First-principles data

ferroelectric orthorhombic HfO$_2$, Y–Si defect pair (YHf–SiHf), charge 0, spin 1/2, about C1 symmetry, nucleus: Y with 8 O at 2.21 to 2.81 Å, part of the defect, 4.44 Å from the atom with the most spin; PBEsol on HSE06 geometries (remark: a lower, rearranged state exists; the electron may be partly the host's own; the isotropic part lacks core polarization); isotropic ⁸⁹Y hyperfine coupling a 0.16 MHz; axial ⁸⁹Y hyperfine coupling b (A∥ = a + 2b) 0.03 MHz
surface-hydroxylated (0001) α-Al$_2$O$_3$ (areal density of bridging OH = 15.3 nm⁻²), Al atom (bonded to 3 C, and to O of the surface) of intact adsorbed Al(iBu)3, coverage 0.73 × 10¹⁴ cm⁻²; HSE06 ΔSCF on r²SCAN+rVV10 geometries (remark: its lab check passed, but had no case like this); core-level Al 2p3/2 binding-energy shift (relative to the substrate's own line) -0.82 eV